DFT results

With PBEsol, we obtain for Ti2MoC2Si (space group P63mc) a density of states within about 0.4 eV of the Fermi level of 0.371 states/eV per atom.

Calculations on the V_Nb^{0} defect in Nb2W3Mo2 (space group R-3m) (28-site supercell) with r2SCAN-L yield a density of states within about 0.4 eV of the Fermi level of 0.586 states/eV per atom.

Calculations on Fe substituting for Co (next to 4 Ge and 4 Si) in Co2Ni2Ge3Si5 (space group Cm) (25% Fe) with optB88-vdW yield a density of states within about 0.4 eV of the Fermi level of 0.302 states/eV per atom.

Calculations on Sc4Nb6Ge5As (space group Amm2) (distant dopant pair) with PBEsol yield a density of states within about 0.4 eV of the Fermi level of 0.546 states/eV per atom and an interaction energy of the pair (negative for attraction) of 0.004 eV.